First-principles data

| Crystal | Case | Theory | Remark | Core-level O 1s binding energy (from the vacuum level of the adsorbate-free surface, calibrated to one measured line) [eV] | Core-level O 1s binding-energy shift (relative to the substrate's own line) [eV] |
|---|---|---|---|---|---|
| α-cristobalite SiO2(101) with 4.9 single silanols per nm² | O atom (in C4H9AlO; bonded to C and Al; accepting an H bond from O) of the adsorbed product of the step O-AlMe(OiPr)* + H → O-AlMe(OCMe2)* + H2 (earlier: AlMe2(OiPr) monomer binds at O-H and loses Me as CH4), coverage 0.61 per nm² | HSE06 ΔSCF on r2SCAN+rVV10 geometries | its lab check passed, but had no case like this; the product may have lower forms | 537.04 | -0.91 |